First-principles data

Crystal	Symmetry	System	Theory	Remark	Result
CHf$_3$N$_2$	P$\bar{3}$m1	neutral C antisite on the N site, biaxially strained by +0.8% in the (0001) plane ({111} in cubic notation), cell of 24 atoms, elemental reference states	DFT-PBEsol	doubtful: it includes the strain energy of another functional's geometry	formation energy 1.55 eV
NiPtSi$_2$	Pmn2$_1$	(100) facet, t$_{film}$ = 7.0 Å	DFT-PBEsol	-	density of states within about 0.2 eV of the Fermi level 0.407 states/eV per atom
zircon-type hafnium(IV) silicate	-	(110) facet, t$_{film}$ = 4.7 Å	r²SCAN+D3(BJ)-ATM	-	electron affinity 3.59 eV
rhombohedral Bi2Se3	R-3m	Cl substituting for Se (6-fold site), 8.33% Cl	PBE+D3(BJ)	-	lattice constant a 4.191 Å; lattice constant c 28.12 Å; mean distance from the doped site to its 6 nearest neighbours 3.118 Å; change in volume per atom 1.108 %
AlGa$_2$N$_3$	P3m1	(11$\bar{2}$0) facet, t$_{film}$ = 9.5 Å	optB86b-vdW	doubtful: it includes the strain energy of another functional's geometry	surface energy 2.25 J/m²
Fe$_2$MgO$_3$	-	slab cut parallel to the (001) plane, t ≈ 13 Å, outermost Fe atoms replaced with Co	PBE+D2	-	density of states within about 0.2 eV of the Fermi level 0.673 states/eV per atom; spin polarisation near the Fermi level -87.18 %; largest spin moment on one atom 3.437 μB
TaMoN2	P-3m1	Sn substituting for Mo (site 1 of 2), 1 in 8	DFT-PBE	-	lattice constant a 5.817 Å; lattice constant c 5.844 Å; mean distance from the doped site to its 6 nearest neighbours 2.382 Å; change in volume per atom 2.353 %
MoO$_8$Ta$_2$	-	two-dimensional (2D) nanosheet	DFT-r2SCAN	doubtful	ionization potential 9.22 eV
Cu2ZnSnS4	I-4	neutral Sn vacancy, 32-atom cell, from the pure elements	PET-MAD-S 1.6 (machine-learned potential)	-	formation energy 3.51 eV
O$_4$SiSn	P$\bar{4}$2$_1$m	(001) facet, t$_{film}$ = 11.9 Å	DFT-PBE	-	electron affinity 5.20 eV
IrCo3Si4	R3	-	r²SCAN+rVV10	-	shear modulus (Hill average) 111.9 GPa; Young's modulus (Hill average) 292.7 GPa; elastic constant C11 396.6 GPa; elastic constant C12 176.0 GPa; elastic constant C13 177.3 GPa
NbS$_4$W	P$\bar{6}$m2	neutral W self-interstitial, relative to the pure elements, supercell of 24 atoms	PET-MAD-S 1.6 (machine-learned potential)	doubtful: it includes the strain energy of another functional's geometry	formation energy -0.14 eV
LiCuS2	Pnnm	(100) surface, 5.8 Å film	DFT-PBEsol	-	electron affinity 5.40 eV
As$_4$BaCd$_2$O$_{14}$Sr	P1	-	DFT-PBEsol	-	mean electron effective mass 0.37 electron masses
Rh2P	Fm-3m	neutral P-on-Rh antisite, 24-atom cell	r²SCAN+rVV10	-	density of states within about 0.4 eV of the Fermi level 0.312 states/eV per atom
GeSi$_2$Sn	R3m	-	DFT-r2SCAN	-	calculated smallest direct gap 0.160 eV
Al$_2$CoNi	P4/mmm	(110) facet, t$_{film}$ = 6.1 Å	DFT-PBE	-	surface energy 1.78 J/m²
yttrium orthoniobate (YNbO$_4$)	P2$_1$/c	-	DFT-PBEsol	-	mean distance from Nb to its 6 nearest neighbours 1.995 Å
TlAlPAs	P3m1	(11-20) surface, 4.1 Å film	PBE0@PBE	-	electron affinity 3.27 eV
AgCl$_3$Li$_2$	Immm	neutral Ag self-interstitial, relative to the pure elements, supercell of 30 atoms	DFT-PBE	doubtful: it includes the strain energy of another functional's geometry	formation energy 3.48 eV
HfO$_9$Si$_3$Sr	P$\bar{6}$c2	-	DFT-PBEsol	-	mean electron effective mass 0.49 electron masses
AlInNSb	P3m1	(11$\bar{2}$0) facet, t$_{film}$ = 9.7 Å	PET-OMAD-S (machine-learned potential)	-	surface energy 0.18 J/m²
BeSiZr	Cmcm	neutral Si monovacancy, +0.75% biaxial strain in the (10$\bar{1}$0) plane of the ordered structure, 24-atom supercell, referenced to the pure elements	PET-OMat-S+D3(BJ) (machine-learned potential)	-	formation energy 3.70 eV
ZrSi5N8	I-4	neutral N vacancy (next to 3 Si), 28-atom cell	vdW-DF-cx	-	net spin moment of the cell 1 μB; largest spin moment on one atom 0.415 μB